First-principles data

Crystal & Space group & System & Theory & Remark & Calculated band gap [eV] & experimental value \\
\hline
TiCo & Pm-3m, no. 221 & (110) biaxial strain, ε∥ = +2%, ε⊥ = 0 & GGA-PBEsol & - & 0.00 & unstrained TiCo (Pm-3m): band gap = 0 eV (a metal, no gap) \\
ordered Hf0.5Ti0.5Te2 & P2/m, no. 10 & - & OFR2 & - & 0.00 & - \\
YAu4Ag2 & I4/mmm, no. 139 & (001) biaxial strain, ε = -1% & r²SCAN & - & 0.00 & - \\
Ti2InN & P63/mmc, no. 194 & (10-10) biaxial strain, ε = +0.8% & PBEsol+DMFT & - & 0.00 & unstrained Ti2InN (Cr2AlC type, P63/mmc): band gap = 0 eV (a metal, no gap) \\
cubic caesium lead bromide & Pm-3m, no. 221 & -4.5% axial strain in the [001] direction & GGA-PBEsol & - & 1.09 & - \\
VCu8 & I4/mmm, no. 139 & cell parameters taken from VRh8 & HSE & - & 0.00 & - \\
Ba3SrFe2Se9 & P3m1, no. 156 & - & LDA & not the ground state & 0.00 & - \\
ScMnPd4 & F-43m & - & GGA-PBEsol & - & 0.00 & - \\